Simulation summary

formula  symmetry  case  theory  remark  result
amorphous phase of In-Ga-Zn-O with 3:1:1 cation stoichiometry  -  O atom (bonded to 2 In and 1 Zn; 2.84 Å from the defect) at interstitial H (charge +1; as a hydroxyl; nearest metals Ga at 2.4 Å, Zn at 2.7 Å, Zn at 2.8 Å, Zn at 2.9 Å and Ga at 3.0 Å)  LAK on r2SCAN geometries  such values missed their lab check; a learned potential made the glass  C_Q (e²qQ/h) of ¹⁷O 5.09 MHz
F-covered monoclinic HfO2(-111), 18.3 F atoms/nm²  -  ligand transfer F* + AlCl(CH3)2 → CH3* + AlFCl(CH3), which hands CH3 to a top Hf atom (originally bonded to 5 F and 3 O; already with 2 CH3 in place of as many F), 1.31 nm² surface cell  r2SCAN+rVV10  this method missed its lab check on barriers; a higher saddle may lie on the way; a surface atom is also pulled from its site; the barrier may be largely the molecule's release from another site; the starting surface has a lower form; the surface is metastable, as it has a lower form  E_a from the adsorbed state 1.46 eV; E_TS relative to the separated reactants 0.04 eV; reverse activation barrier relative to the adsorbed products 1.14 eV; overall energy barrier, desorption included (largest energy rise from any state to any later state) 2.62 eV
C in place of O with additional F near the interface of amorphous SiO2 atop amorphous InGaZnO4 in model 2  -  4.0 Å from interface 1 on the amorphous InGaZnO4 side  DFT-HSE06  one site in one model; the glass itself may hold the carrier; includes a wider rearrangement of the stack; this method missed its lab check  trap energy E_T − E_V for the +3/+1 transition, with respect to the a-InGaZnO4 valence band 2.47 eV
S-segregated Rh(111)/Ti(0001) coincidence interface  -  areal solute density 1/1.00 nm⁻², commensurate 16:13 surface cells, θ = 13.9°, ε(Ti) = 1.6%, 1.6%  DFT-PBEsol  not checked against measurements; an idealized interface, with no sites tried inside the Ti; a lower, rearranged form isn't counted  min E_seg vs. substitutional solute in bulk Rh (E_seg < 0: segregation favored) -1.30 eV
AlF3* on Mo(110)  -  -  r2SCAN+rVV10//rev-vdW-DF2  the same calculation in rev-vdW-DF2 missed its lab check on binding energies  harmonic free energy of adsorption at 10 Pa and 200 °C -1.06 eV; harmonic free energy of adsorption at 10 Pa and 300 °C -0.81 eV; harmonic free energy of adsorption at 10 Pa and 400 °C -0.57 eV
amorphous SiO2 surface bearing 4.1 OH groups per nm²  -  reaction Ru(acac)2(CO)2 → Ru(acac)2(CO)* + CO (Ru(acac)2(CO)2 = bis(acetylacetonato)dicarbonylruthenium) at a full inhibitor layer of (dimethylamino)trimethylsilane (bound by SiMe3(NMe2) + H* → SiC3H9* + C2H7N; 2.8 per nm²), lateral cell area 1.45 nm², under 10 Pa of gas  transition-state theory on r2SCAN+rVV10  not checked against measurements; a higher saddle may lie on the way; from a constrained structure, not a true saddle; one patch of a glass that a learned potential made; the separated products may be too high; the slab has a lower form; with estimated vibrations  log10 of the site-normalised net rate (s⁻¹) at 150 °C, parallel reactions not considered -32.5; log10 of the site-normalised net rate (s⁻¹) at 250 °C, parallel reactions not considered -27.0; log10 of the site-normalised net rate (s⁻¹) at 350 °C, parallel reactions not considered -23.3
amorphous InGaZnO4 with a low mass density of 5.24 g cm⁻³  -  O atom (bonded to 3 In and 1 Ga; 2.85 Å from the defect) at an O vacancy holding two H (charge 0; as two H on metals; the missing O was bonded to 2 Ga and 1 Zn; nearest metals Ga at 1.9 Å, Zn at 2.1 Å, Ga at 2.2 Å, In at 3.4 Å and Ga at 3.7 Å)  DFT-r2SCAN  such values missed their lab check; a learned potential made the glass; the sign means little, as η is near 1  C_Q (e²qQ/h) of ¹⁷O -1.95 MHz; EFG asymmetry parameter η 0.94
interstitial H in amorphous In-Ga-Zn oxide (In:Ga:Zn = 1:3:2)  -  charge +1, as a hydroxyl whose O is bonded to Zn at 1.94 Å, Zn at 1.98 Å, Zn at 2.16 Å, with the next O 1.61 Å from H  DFT-r2SCAN  a learned potential made the glass; this method's wavenumbers just missed their lab check  O-H stretching mode frequency (harmonic) 3030 1/cm; O-H bond length 0.998 angstrom; q_Bader(H) 0.61 e
3C-carborundum  #216  point defect Nb_C, relaxed off-site Nb configuration, +1 charge state  DFT-HSE06  from a small supercell, whose images affect the defect strongly  interatomic distance from Nb to each of its 3 nearest Si among the neighbours of Nb and of its original site 2.28 angstrom; spring constant for stretching between niobium and each of the 3 closest silicon atoms adjacent to it or to its initial position 18.3 eV/Å²; interatomic distance from Nb to each of its 3 nearest C among the neighbours of Nb and of its original site 2.36 angstrom; spring constant for stretching between niobium and each of the 3 closest carbon atoms adjacent to it or to its initial position 5.8 eV/Å²; Nb–Si distance (4th nearest Si among the neighbors of Nb and of its original site) 2.70 angstrom; stretching constant k(Nb–Si) for the 4th nearest Si among atoms neighboring Nb or its starting site 5.2 eV/Å²
a-Si3N4 surface bearing 4.3 NH2 groups and 4.3 NH groups per nm²  -  bis(tert-butylimido)bis(dimethylamido)molybdenum adsorbed on a full inhibitor layer of butanal (bound by butanal → C4H8O*; 0.9 per nm²), 1.16 nm² supercell  optB88-vdW//r2SCAN+rVV10  not checked against measurements; crowded by its periodic images; one patch of a glass that a learned potential made; the slab has a lower form  energy change on adsorption of the intact molecule (negative if bound) -1.61 eV
CCHCHC* dissociation into CHCHC* and C* on Ir(111)  -  -  harmonic transition-state theory on r2SCAN+rVV10//rev-vdW-DF2  the same calculation in rev-vdW-DF2 missed its lab check on barriers  log₁₀ of the forward rate constant k_f (s⁻¹) at 200 °C -4.4; log₁₀ of the forward rate constant k_f (s⁻¹) at 300 °C -1.3; log₁₀ of the forward rate constant k_f (s⁻¹) at 400 °C 0.9; log10 of the backward rate constant in site⁻¹ s⁻¹ at 300 °C and unit coverages 1.9
hexafluoroacetylacetone (enol) adsorbed on Si0.5Ge0.5(100)-(2×1), with one Cl on each dimer atom  -  adsorbed as the whole molecule, 0.82 per square nanometre  rev-vdW-DF2//r2SCAN+rVV10  not checked against measurements; one random arrangement of the alloy  energy of adsorption, negative when adsorption is favorable -0.35 eV
Pca2₁ ZrO2  -  (111) thin film, +1% biaxial misfit strain, collective polarization reversal with the roles of the polar and spacer layers interchanged  HSE06 on r2SCAN+rVV10 geometries  -  computed electronic band gap (at the transition state) 5.78 eV
He + Co system (two neutral atoms in free space)  -  lowest-lying electronic state obtained  scalar-relativistic r2SCAN  -  energy separation of the two lowest-lying electronic configurations found at an internuclear distance of 2 Å 0.01 eV; energy separation of the two lowest-lying electronic configurations found at an internuclear distance of 2.2 Å 0.03 eV; energy separation of the two lowest-lying electronic configurations found at an internuclear distance of 2.4 Å 0.04 eV; energy separation of the two lowest-lying electronic configurations found at an internuclear distance of 2.6 Å 0.05 eV; energy separation of the two lowest-lying electronic configurations found at an internuclear distance of 2.8 Å 0.05 eV
the gas-phase reaction GeH4 + HF → GeH3F + H2  -  -  ωB97M(2)//PBE0-D3(BJ)  not checked against measurements; a structure keeps a stray imaginary mode; the barrier from the reactants' complex may be much higher  apparent enthalpy barrier of the single step at 298 K, relative to infinitely separated reactants 166.7 kJ mol⁻¹
gas-phase ion-pair formation e⁻ + AlMe2(SiMe3) → AlMe(SiMe3)⁺ + CH3⁻ + e⁻  -  -  ωB97M-V//ωB97X-D3(BJ)  not checked against measurements  reaction threshold energy from thermochemistry at 0 K 8.96 eV
H-transfer step from adsorbed CH3NC(CH3)(O)NCH3 to the Co(0001) surface, CH3NC(CH3)(O)NCH3* → CH3NC(CH3)(O)NCH2* + H*  -  -  r2SCAN+rVV10//rev-vdW-DF2  not checked against measurements  reaction energy for separately adsorbed reactants and products -0.30 eV
unimolecular gas-phase decomposition of Ir(SiH3)(CO)3 to Ir(SiH3)(CO)2 + CO  -  -  B2GP-PLYP-D3(BJ)//ωB97X-D3(BJ)  not checked against measurements  bond cleavage energy at 0 K 1.74 eV
cluster of 2 Ag atoms on Cu(111)  -  most stable horizontal arrangement  r2SCAN+rVV10  -  minimum intra-cluster Ag-Ag bond length 2.82 angstrom; shortest distance to a surface Cu atom 2.55 angstrom; cluster net charge from Bader analysis 0.01 e; net spin magnetisation of the cluster by Hirshfeld partitioning 0.0 Bohr magnetons; binding energy of the cluster to the surface, relative to the free cluster in the same frozen geometry (positive if bound) 4.00 eV
SiMe2(NMe2)2 adsorbed on hydroxylated α-Al2O3(0001), with 15.3 bridging OH per nm²  -  adsorbed as the whole molecule, 0.73 per square nanometre  HSE06-D3//r2SCAN+rVV10  not checked against measurements  energy of adsorption, negative when adsorption is favorable -0.91 eV
InMe3 adsorbed on Si(100)-(2×1), with one NH2 and one H on each dimer, and every NH2 on the same side of the row  -  coverage 0.85 per nm², intact  r2SCAN+rVV10  -  Bader charge on the adsorbate (net, positive for electron loss) -0.09 e; adsorbate-induced shift of the vacuum level 0.66 eV
P42/nmc ZrO2 containing 3.12 cation% Si and non-compensating O vacancies on 1.56% of the O sublattice  -  σ = 0, single SQS configuration, Zr31SiO63  r2SCAN+rVV10  -  average Bader charge of Si 3.30 e; average Bader charge of Zr 2.66 e; average Bader charge of O -1.36 e
initially bare wurtzite ZnO(10-10) after O → 2 Br substitution of 4.5 O per nm²  -  removal of one surface atom as ZnBr2(g), 1.34 nm² surface cell  rev-vdW-DF2//r2SCAN+rVV10  not checked against measurements; a rebuilt layer, which a real surface needn't reach; an upper bound  removal energy of the most easily removed site found, with surface species providing any ligands 1.91 eV
wurtzite GaN with Sc on 41.7% of the cation sites  -  (0001) film at 0% biaxial strain, one quasi-random Ga28Sc20N48 cell  r2SCAN+rVV10  -  mass per unit volume 4.890 g/cm3; effective polar optical phonon frequency in the plane normal to c 537 1/cm; effective polar phonon frequency along c 457 1/cm